Within r²SCAN, the titanium oxide Ti₆O (P3̄1c) is found to have a plasma energy of 2.2 eV, a root mean square Fermi speed of 0.22 ×10⁶ m/s, a coupling weighted logarithmic mean phonon energy of 16 meV, a coupling weighted root mean square phonon energy of 22 meV, a lambda times mean square phonon energy of 240 meV² and a phonon energy below which half of lambda lies of 18 meV. Within PBEsol + spin-orbit coupling, mitrofanovite Pt₃Te₄ is found to have a plasma energy of 4.3 eV, a root mean square Fermi speed of 0.72 ×10⁶ m/s, a coupling weighted logarithmic mean phonon energy of 11 meV, a coupling weighted root mean square phonon energy of 13 meV, a lambda times mean square phonon energy of 52 meV² and a phonon energy below which half of lambda lies of 11 meV. Within r²SCAN, YScPt2Ga2 (P-3m1) is found to have a plasma energy (a) of 4.8 eV and a plasma energy (c) of 5.5 eV. intermetallic Ni₃Sn₄ (R3̄m) was studied in r²SCAN, where its plasma energy (a) equals 6.9 eV and its plasma energy (c) equals 4.6 eV. Mo5Si3 (P63/mcm) was studied in r²SCAN, where its plasma energy (a) equals 2.9 eV and its plasma energy (c) equals 4.0 eV. Within r²SCAN, BaSc₂Sb₂O (P4/mmm) is found to have a plasma energy of 1.8 eV, a root mean square Fermi speed of 0.47 ×10⁶ m/s, a states of both spins at Fermi level of 0.14 per eV per atom, an electron phonon coupling lambda of 0.16, a transport electron phonon coupling of 0.17 and a phonon energy below which half of the transport coupling lies of 22 meV. HfRhIrZn (F-43m) was studied in PBEsol + spin-orbit coupling, where its plasma energy equals 2.6 eV, its root mean square Fermi speed equals 0.62 ×10⁶ m/s, its states of both spins at Fermi level equals 0.10 per eV per atom, its electron phonon coupling lambda equals 0.07, its transport electron phonon coupling equals 0.07 and its phonon energy below which half of the transport coupling lies equals 14 meV. Sc4SeS3 (Cmmm) was studied in r²SCAN, where its plasma energy (a) equals 3.3 eV, its plasma energy (b) equals 3.9 eV and its plasma energy (c) equals 4.7 eV. intermetallic Sr₂MgAu₄Al₃ (P4̄m2) was studied in PBEsol + spin-orbit coupling, where its plasma energy (a) equals 4.8 eV and its plasma energy (c) equals 3.0 eV. 3R-CaSi2 (R-3m) was studied in r²SCAN, where its plasma energy equals 2.1 eV, its root mean square Fermi speed equals 0.37 ×10⁶ m/s, its coupling weighted logarithmic mean phonon energy equals 27 meV, its coupling weighted root mean square phonon energy equals 33 meV, its lambda times mean square phonon energy equals 150 meV² and its phonon energy below which half of lambda lies equals 28 meV. Within r²SCAN, V6SnSb (Pm-3) is found to have a plasma energy of 3.0 eV, a root mean square Fermi speed of 0.24 ×10⁶ m/s, a states of both spins at Fermi level of 0.92 per eV per atom, an electron phonon coupling lambda of 1.02, a transport electron phonon coupling of 0.93 and a phonon energy below which half of the transport coupling lies of 26 meV. Re3As7 (Im-3m) was studied in r²SCAN, where its plasma energy equals 1.7 eV, its root mean square Fermi speed equals 0.16 ×10⁶ m/s, its coupling weighted logarithmic mean phonon energy equals 16 meV, its coupling weighted root mean square phonon energy equals 18 meV, its lambda times mean square phonon energy equals 430 meV² and its phonon energy below which half of lambda lies equals 14 meV.